According to PET-OMat-S (machine-learned potential), TiAgCu4 (F-43m, #216) has a cell volume per atom of 13.5 Å³/atom. In the lab, FeGe (P6/mmm) shows a = 5.002, c = 4.055 Å (hexagonal B35 (CoSn type)). At the r2SCAN level, kagome iron germanide shows a lattice parameter a of 4.986 Å, a c lattice constant of 4.110 Å, a density of 7.232 g/cm^3, an average nearest-neighbor distance ⟨dNN⟩ of 2.498 Å, a shortest Ge nearest-neighbour distance of 2.493 Å and a distance from germanium to the furthest atom in its first coordination sphere of 2.509 Å. At the LDA level, LiK2AlCl6 (Fm-3m, #225) shows a conduction-band effective mass of 0.61 m_0. According to PBEsol, MgPd4Zn2Ga (P4/mmm, #123) has a min. optical phonon freq. at Γ (imag. as negative) of 99.62 cm⁻¹, a ρab (phonon-limited, 300 K) of 6.717 μΩ cm, a ρc (phonon-limited, 300 K) of 3.742 μΩ cm, an electron-phonon coupling strength λ of 0.203 and an electron mean free path at room temperature of 24.62 nm.